DFT results

Task: estimate the DFT-r2SCAN result for the (10-17) surface of Cd3(CO3)2 (R-3c) (remark: perhaps lowered by a distortion).
Answer: γ_surf 0.2 J/m^2

Q: What does DFT-r2SCAN give for Al₄CaSiN₆ (P2₁)?
A: The magnetic moment per atom is 0.0 Bohr magnetons per atom.

Task: estimate the G0W0 with spin-orbit coupling result for InSb2Se (P-1).
Answer: calculated Eg 1.0 eV

Task: estimate the DFT-r2SCAN result for LaScS3 (Pnma).
Answer: calculated density 4.29 g/cm^3, decomposition energy (negative if stable) 33 meV/atom and cohesive energy (E_coh) 5.71 eV atom⁻¹

Q: What does r2SCAN+rVV10 give for Ga₃ZnHgAs₃Se₂ (R3m)?
A: The calculated density is 6.04 g/cm^3, the decomposition energy (negative if stable) is 30 meV/atom and the cohesive energy (E_coh) is 3.07 eV atom⁻¹.

Q: What does DFT-r2SCAN give for Ca₂BaN₂ (P-3m1)?
A: The magnetic moment per atom is 0.0 Bohr magnetons per atom.

Task: estimate the DFT-r2SCAN result for LuAlO3 (P63/mmc).
Answer: calculated density 7.35 g/cm^3, decomposition energy (negative if stable) 83 meV/atom and cohesive energy (E_coh) 6.82 eV atom⁻¹
In experiments on LuAlO3 (perovskite, Pnma), the density is 8.34 g/cm³ (single crystal).

Task: estimate the DFT-HSE06 result for SnTiO₃ (P2₁/c).
Answer: formation energy per atom -2.4 eV atom⁻¹

Task: estimate the r2SCAN+rVV10 result for Ga₂W₃Si₄ (I4/mmm).
Answer: formation energy per atom -0.2 eV atom⁻¹

Q: What does r2SCAN+U give for Fe3Sb2O10 (P42/mnm)?
A: The calculated density is 5.81 g/cm^3, the decomposition energy (negative if stable) is 57 meV/atom and the total DOS at the Fermi energy is 0.18 per eV per atom.

Q: What does PBEsol against the same mixture relaxed again give for SrZn12 (Fm-3c) (compare: mixture)?
A: The PBEsol energy relative to the mixture of competing phases is 5 meV/atom.

Q: What does DFT (LDA) give for the (101) surface of Zn₂CuCa₂SrSi₃ (Cmcm)?
A: The γ_surf is 1.1 J/m^2.

Task: estimate the DFT (LDA) result for Pd₂Ta (I4/mmm).
Answer: elastic shear modulus 57 GPa and E 158 GPa

Task: estimate the DFT-r2SCAN result for Cd₄Pd₅Mn (P4/mmm).
Answer: incompressibility 130 GPa

Q: What does DFT-r2SCAN give for SrNb2O3 (I4/mmm)?
A: The V/N is 14 A^3/atom.

Q: What does DFT-r2SCAN give for Ni₃Y (P-4m2)?
A: The calculated density is 7.82 g/cm^3, the decomposition energy (negative if stable) is 64 meV/atom, the cohesive energy (E_coh) is 4.80 eV atom⁻¹ and the total DOS at the Fermi energy is 0.86 per eV per atom.